With a collision-limit estimate on r2SCAN-D4//PBE0-D3(BJ), we obtain for the gas-phase reaction [InMe2(OAc)]2 → 2 InMe2(OAc) (remark: not checked against measurements) a log10 of an upper bound on the high-pressure rate constant in s⁻¹ (200 °C) of 10.7 and a log10 of an upper bound on the high-pressure rate constant in s⁻¹ (300 °C) of 12.4. Calculations on the gas-phase reaction ZnH(OEt) → ZnH + OEt with a collision-limit estimate on ωB97M-V//PBE0-D3(BJ) (remark: not checked against measurements; unsure, as CCSD(T) disagrees) yield a log10 of an upper bound on the high-pressure rate constant in s⁻¹ (200 °C) of -21.7, a log10 of an upper bound on the high-pressure rate constant in s⁻¹ (300 °C) of -14.8 and a log10 of an upper bound on the high-pressure rate constant in s⁻¹ (400 °C) of -9.9. With a collision-limit estimate on ωB97M-V//PBE0-D3(BJ), we obtain for the gas-phase reaction Hf(NMe2)3(dmp) → Hf(NMe2)3 + dmp (dmp: 3-dimethylaminopropyl) (remark: not checked against measurements) a log10 of an upper bound on the high-pressure rate constant in s⁻¹ (200 °C) of -19.2, a log10 of an upper bound on the high-pressure rate constant in s⁻¹ (300 °C) of -12.0 and a log10 of an upper bound on the high-pressure rate constant in s⁻¹ (400 °C) of -7.0. With a collision-limit estimate on r2SCAN-D4//PBE0-D3(BJ), we obtain for the gas-phase reaction WOF4(OH2) → WOF4 + H2O (remark: not checked against measurements) a log10 of an upper bound on the high-pressure rate constant in s⁻¹ (200 °C) of 8.7, a log10 of an upper bound on the high-pressure rate constant in s⁻¹ (300 °C) of 10.0 and a log10 of an upper bound on the high-pressure rate constant in s⁻¹ (400 °C) of 10.9. Calculations on the gas-phase reaction CoCp(CO)(OH2) → CoCp(OH2) + CO with a collision-limit estimate on PBE0-D3(BJ) (remark: not checked against measurements; a ground state's spin is unsure) yield a log10 of an upper bound on the high-pressure rate constant in s⁻¹ (200 °C) of 0.9, a log10 of an upper bound on the high-pressure rate constant in s⁻¹ (300 °C) of 3.8 and a log10 of an upper bound on the high-pressure rate constant in s⁻¹ (400 °C) of 5.8. Calculations on the gas-phase reaction BiH2(SiH3) → BiH2 + SiH3 with a collision-limit estimate on ωB97M(2)//PBE0-D3(BJ) (remark: not checked against measurements) yield a log10 of an upper bound on the high-pressure rate constant in s⁻¹ (200 °C) of -6.9, a log10 of an upper bound on the high-pressure rate constant in s⁻¹ (300 °C) of -2.8 and a log10 of an upper bound on the high-pressure rate constant in s⁻¹ (400 °C) of 0.2. Calculations on the gas-phase reaction YCp2(hmds) → YCp2 + hmds (hmds: bis(trimethylsilyl)amido) with a collision-limit estimate on ωB97M(2)//PBE0-D3(BJ) (remark: not checked against measurements) yield a log10 of an upper bound on the high-pressure rate constant in s⁻¹ (200 °C) of -30.4, a log10 of an upper bound on the high-pressure rate constant in s⁻¹ (300 °C) of -21.3 and a log10 of an upper bound on the high-pressure rate constant in s⁻¹ (400 °C) of -14.9. Calculations on the gas-phase reaction [Ga(vinyl)3]2 → 2 Ga(vinyl)3 with a collision-limit estimate on CCSD(T)//PBE0-D3(BJ) (remark: not checked against measurements; the dimer is a loose pair; at the collision or kT/h limit) yield a log10 of an upper bound on the high-pressure rate constant in s⁻¹ (300 °C) of 13.1. Calculations on the gas-phase reaction ReCp(C2Me2)(CO)2 → ReCp(CO)2 + butyne (C2Me2: 2-butyne, butyne: 2-butyne) with a collision-limit estimate on PBE0-D3(BJ) (remark: not checked against measurements) yield a log10 of an upper bound on the high-pressure rate constant in s⁻¹ (200 °C) of -4.9, a log10 of an upper bound on the high-pressure rate constant in s⁻¹ (300 °C) of -0.8 and a log10 of an upper bound on the high-pressure rate constant in s⁻¹ (400 °C) of 2.1. With a collision-limit estimate on CCSD(T)//PBE0-D3(BJ), we obtain for the gas-phase reaction InMe2(OtBu) → InMe(OtBu) + Me (remark: not checked against measurements) a log10 of an upper bound on the high-pressure rate constant in s⁻¹ (200 °C) of -10.3, a log10 of an upper bound on the high-pressure rate constant in s⁻¹ (300 °C) of -5.4 and a log10 of an upper bound on the high-pressure rate constant in s⁻¹ (400 °C) of -1.9. With a collision-limit estimate on r2SCAN-D4//PBE0-D3(BJ), we obtain for the gas-phase reaction InF(OH)2 → InF(OH) + OH (remark: not checked against measurements) a log10 of an upper bound on the high-pressure rate constant in s⁻¹ (200 °C) of -17.6, a log10 of an upper bound on the high-pressure rate constant in s⁻¹ (300 °C) of -11.4 and a log10 of an upper bound on the high-pressure rate constant in s⁻¹ (400 °C) of -7.0. With a collision-limit estimate on r2SCAN-D4//PBE0-D3(BJ), we obtain for the gas-phase reaction Zr(nPr)(NMe2)3 → Zr(NMe2)3 + nPr (remark: not checked against measurements) a log10 of an upper bound on the high-pressure rate constant in s⁻¹ (200 °C) of -9.1, a log10 of an upper bound on the high-pressure rate constant in s⁻¹ (300 °C) of -4.0 and a log10 of an upper bound on the high-pressure rate constant in s⁻¹ (400 °C) of -0.5. With a collision-limit estimate on PBE0-D3(BJ), we obtain for the gas-phase reaction SiH2F2 → SiH2F + F (remark: not checked against measurements) a log10 of an upper bound on the high-pressure rate constant in s⁻¹ (200 °C) of -52.5, a log10 of an upper bound on the high-pressure rate constant in s⁻¹ (300 °C) of -40.3 and a log10 of an upper bound on the high-pressure rate constant in s⁻¹ (400 °C) of -31.7. With a collision-limit estimate on PBE0-D3(BJ), we obtain for the gas-phase reaction Fe(acac)2 → Fe(acac) + acac (acac: acetylacetonato) (remark: not checked against measurements; a ground state's spin is unsure) a log10 of an upper bound on the high-pressure rate constant in s⁻¹ (200 °C) of -32.9, a log10 of an upper bound on the high-pressure rate constant in s⁻¹ (300 °C) of -23.6 and a log10 of an upper bound on the high-pressure rate constant in s⁻¹ (400 °C) of -17.0. Calculations on the gas-phase reaction GaH3(py) → GaH3 + pyridine (py: pyridine) with a collision-limit estimate on ωB97M-V//PBE0-D3(BJ) (remark: not checked against measurements) yield a log10 of an upper bound on the high-pressure rate constant in s⁻¹ (200 °C) of 6.7, a log10 of an upper bound on the high-pressure rate constant in s⁻¹ (300 °C) of 8.4 and a log10 of an upper bound on the high-pressure rate constant in s⁻¹ (400 °C) of 9.6. With a collision-limit estimate on CCSD(T)//PBE0-D3(BJ), we obtain for the gas-phase reaction NbCl5(NH2Me) → NbCl5 + MeNH2 (remark: not checked against measurements) a log10 of an upper bound on the high-pressure rate constant in s⁻¹ (200 °C) of 4.5, a log10 of an upper bound on the high-pressure rate constant in s⁻¹ (300 °C) of 6.8 and a log10 of an upper bound on the high-pressure rate constant in s⁻¹ (400 °C) of 8.5. With a collision-limit estimate on CCSD(T)//PBE0-D3(BJ), we obtain for the gas-phase reaction ZnCl(OEt) → Zn(OEt) + Cl (remark: not checked against measurements) a log10 of an upper bound on the high-pressure rate constant in s⁻¹ (200 °C) of -31.7, a log10 of an upper bound on the high-pressure rate constant in s⁻¹ (300 °C) of -23.3 and a log10 of an upper bound on the high-pressure rate constant in s⁻¹ (400 °C) of -17.3. With a collision-limit estimate on r2SCAN-D4//PBE0-D3(BJ), we obtain for the gas-phase reaction TiCl3(OMe) → TiCl3 + OMe (remark: not checked against measurements) a log10 of an upper bound on the high-pressure rate constant in s⁻¹ (200 °C) of -25.6, a log10 of an upper bound on the high-pressure rate constant in s⁻¹ (300 °C) of -17.8 and a log10 of an upper bound on the high-pressure rate constant in s⁻¹ (400 °C) of -12.4. With a collision-limit estimate on ωB97M(2)//PBE0-D3(BJ), we obtain for the gas-phase reaction AlH3(NEtMe2) → AlH3 + NEtMe2 (remark: not checked against measurements) a log10 of an upper bound on the high-pressure rate constant in s⁻¹ (200 °C) of 3.2, a log10 of an upper bound on the high-pressure rate constant in s⁻¹ (300 °C) of 5.7 and a log10 of an upper bound on the high-pressure rate constant in s⁻¹ (400 °C) of 7.5. Calculations on the gas-phase reaction Y(NCO)3 → Y(NCO)2 + NCO with a collision-limit estimate on PBE0-D3(BJ) (remark: not checked against measurements) yield a log10 of an upper bound on the high-pressure rate constant in s⁻¹ (200 °C) of -36.9, a log10 of an upper bound on the high-pressure rate constant in s⁻¹ (300 °C) of -27.1 and a log10 of an upper bound on the high-pressure rate constant in s⁻¹ (400 °C) of -20.3. With a collision-limit estimate on CCSD(T)//PBE0-D3(BJ), we obtain for the gas-phase reaction ZnH(CF3) → ZnH + CF3 (remark: not checked against measurements) a log10 of an upper bound on the high-pressure rate constant in s⁻¹ (200 °C) of -17.4, a log10 of an upper bound on the high-pressure rate constant in s⁻¹ (300 °C) of -11.3 and a log10 of an upper bound on the high-pressure rate constant in s⁻¹ (400 °C) of -7.1. Calculations on the gas-phase reaction AlMe → Al + Me with a collision-limit estimate on ωB97M(2)//PBE0-D3(BJ) (remark: not checked against measurements) yield a log10 of an upper bound on the high-pressure rate constant in s⁻¹ (200 °C) of -17.3, a log10 of an upper bound on the high-pressure rate constant in s⁻¹ (300 °C) of -11.4 and a log10 of an upper bound on the high-pressure rate constant in s⁻¹ (400 °C) of -7.3. Calculations on the gas-phase reaction GaCl2(dmp) → GaCl2 + dmp (dmp: 3-dimethylaminopropyl) with a collision-limit estimate on ωB97M(2)//PBE0-D3(BJ) (remark: not checked against measurements) yield a log10 of an upper bound on the high-pressure rate constant in s⁻¹ (200 °C) of -25.1, a log10 of an upper bound on the high-pressure rate constant in s⁻¹ (300 °C) of -17.1 and a log10 of an upper bound on the high-pressure rate constant in s⁻¹ (400 °C) of -11.4. With a collision-limit estimate on PBE0-D3(BJ), we obtain for the gas-phase reaction Li(hfac) → Li + hfac (hfac: hexafluoroacetylacetonato) (remark: not checked against measurements) a log10 of an upper bound on the high-pressure rate constant in s⁻¹ (200 °C) of -39.5, a log10 of an upper bound on the high-pressure rate constant in s⁻¹ (300 °C) of -29.6 and a log10 of an upper bound on the high-pressure rate constant in s⁻¹ (400 °C) of -22.6. With a collision-limit estimate on ωB97M(2)//PBE0-D3(BJ), we obtain for the gas-phase reaction NbCl5(OMe2) → NbCl5 + Me2O (remark: not checked against measurements) a log10 of an upper bound on the high-pressure rate constant in s⁻¹ (200 °C) of 9.1, a log10 of an upper bound on the high-pressure rate constant in s⁻¹ (300 °C) of 10.6 and a log10 of an upper bound on the high-pressure rate constant in s⁻¹ (400 °C) of 11.6. With a collision-limit estimate on PBE0-D3(BJ), we obtain for the gas-phase reaction BiMe2(nPr) → BiMe2 + nPr (remark: not checked against measurements) a log10 of an upper bound on the high-pressure rate constant in s⁻¹ (200 °C) of -2.3, a log10 of an upper bound on the high-pressure rate constant in s⁻¹ (300 °C) of 1.5 and a log10 of an upper bound on the high-pressure rate constant in s⁻¹ (400 °C) of 4.2. Calculations on the gas-phase reaction Ru(nacnac)3 → Ru(nacnac)2 + nacnac (nacnac: N,N'-dimethyl-2,4-pentanediiminato) with a collision-limit estimate on PBE0-D3(BJ) (remark: not checked against measurements; a ground state's spin is unsure) yield a log10 of an upper bound on the high-pressure rate constant in s⁻¹ (200 °C) of -10.4, a log10 of an upper bound on the high-pressure rate constant in s⁻¹ (300 °C) of -4.6 and a log10 of an upper bound on the high-pressure rate constant in s⁻¹ (400 °C) of -0.6. Calculations on the gas-phase reaction [Sn(OtBu)2]2 → 2 Sn(OtBu)2 with a collision-limit estimate on PBE0-D3(BJ) (remark: not checked against measurements) yield a log10 of an upper bound on the high-pressure rate constant in s⁻¹ (200 °C) of 3.3, a log10 of an upper bound on the high-pressure rate constant in s⁻¹ (300 °C) of 6.4 and a log10 of an upper bound on the high-pressure rate constant in s⁻¹ (400 °C) of 8.5. With a collision-limit estimate on r2SCAN-D4//PBE0-D3(BJ), we obtain for the gas-phase reaction YCp2(SH) → YCp2 + SH (remark: not checked against measurements) a log10 of an upper bound on the high-pressure rate constant in s⁻¹ (200 °C) of -27.7, a log10 of an upper bound on the high-pressure rate constant in s⁻¹ (300 °C) of -19.8 and a log10 of an upper bound on the high-pressure rate constant in s⁻¹ (400 °C) of -14.3. Calculations on the gas-phase reaction Fe(vtms)(CO)4 → Fe(vtms)(CO)3 + CO (vtms: vinyltrimethylsilane) with a collision-limit estimate on ωB97M(2)//PBE0-D3(BJ) (remark: not checked against measurements; a ground state's spin is unsure) yield a log10 of an upper bound on the high-pressure rate constant in s⁻¹ (200 °C) of 0.5, a log10 of an upper bound on the high-pressure rate constant in s⁻¹ (300 °C) of 3.5 and a log10 of an upper bound on the high-pressure rate constant in s⁻¹ (400 °C) of 5.6. With a collision-limit estimate on ωB97M(2)//PBE0-D3(BJ), we obtain for the gas-phase reaction AuMe3(C2Me2) → AuMe3 + butyne (C2Me2: 2-butyne, butyne: 2-butyne) (remark: not checked against measurements) a log10 of an upper bound on the high-pressure rate constant in s⁻¹ (200 °C) of 8.3, a log10 of an upper bound on the high-pressure rate constant in s⁻¹ (300 °C) of 10.0 and a log10 of an upper bound on the high-pressure rate constant in s⁻¹ (400 °C) of 11.2. Calculations on the gas-phase reaction GaCl3(thf) → GaCl3 + THF (thf: tetrahydrofuran) with a collision-limit estimate on PBE0-D3(BJ) (remark: not checked against measurements) yield a log10 of an upper bound on the high-pressure rate constant in s⁻¹ (200 °C) of 6.1, a log10 of an upper bound on the high-pressure rate constant in s⁻¹ (300 °C) of 8.2 and a log10 of an upper bound on the high-pressure rate constant in s⁻¹ (400 °C) of 9.7.